Simulation summary

full-Heusler FeCo2Ge by PBEsol+DMFT → max. long-lived d moment (PM state) 2.541 Bohr magnetons, maximum instantaneous local moment of a d shell 2.736 Bohr magnetons
(110) PdNiSb surface (space group F-43m), 6.2 Å film by PBEsol+DMFT → max. long-lived d moment (PM state) 0.259 Bohr magnetons, maximum instantaneous local moment of a d shell 0.987 Bohr magnetons, mass enhancement m*/m 1.523
Ni7Al (space group I4/mmm), (100) surface, 5.2 Å film by PBEsol+DMFT → max. long-lived d moment (PM state) 0.638 Bohr magnetons, maximum instantaneous local moment of a d shell 1.040 Bohr magnetons, mass enhancement m*/m 3.001
(100) Ti2VO6 surface (space group Pnnm), 4.7 Å film by PBEsol+DMFT → max. long-lived d moment (PM state) 0.898 Bohr magnetons, maximum instantaneous local moment of a d shell 1.566 Bohr magnetons
Ni2As (space group Fm-3m), (111) surface, 9.3 Å film by PBEsol+DMFT → max. long-lived d moment (PM state) 0.086 Bohr magnetons, maximum instantaneous local moment of a d shell 1.011 Bohr magnetons, mass enhancement m*/m 1.379
BaNb7O9 (space group P4/mmm), Cd_Nb defect (site 3 of 3), 14.3% Cd by PBEsol+DMFT → max. long-lived d moment (PM state) 0.185 Bohr magnetons, maximum instantaneous local moment of a d shell 1.591 Bohr magnetons
CaMgNi2In4 (space group Amm2), Zr substituting for Ca, 1 in 4 by PBEsol+DMFT → max. long-lived d moment (PM state) 0.042 Bohr magnetons, maximum instantaneous local moment of a d shell 0.964 Bohr magnetons
NiTa2F12 (space group P-1) by PBEsol+DMFT → max. long-lived d moment (PM state) 1.927 Bohr magnetons, maximum instantaneous local moment of a d shell 1.946 Bohr magnetons